Pb2SeTe (space group R-3m) was studied in DFT-r2SCAN, where its total energy with respect to the Imma-ordered phase equals -13.73 meV per atom.
Cd2BiSbO6 (space group R-3) was studied in MS2, where its strong-absorption edge at α = 10 × 10⁴ cm⁻¹ equals 2.841 eV, its reflectance R at λ = 589 nm equals 19.00 %, its RI at 589 nm equals 2.546, its optical extinction coefficient at a wavelength of 589 nm equals 0.000, its RI at 193 nm equals 1.955 and its optical extinction coefficient at a wavelength of 193 nm equals 1.249.